At the optB88-vdW level, PbGe4 (space group I-4m2) shows a mean atomic volume of 28.2 Å³ per atom.